Simulation summary

low-density amorphous InGaZnO4 (4.75 g/cm³) with one O atom replaced by Cl, charge -1, as a chloride ion, with two electrons trapped near it, with Cl bonded to Zn at 2.42 Å, In at 2.53 Å
functional: r2SCAN meta-GGA
remark: a learned potential made the glass; the ion has left its site, so it's more like an interstitial near a neutral vacancy
wavenumber of the highest harmonic normal mode of the defect in a frozen host: 207 cm-1
Bader effective charge of that Cl: -0.65 e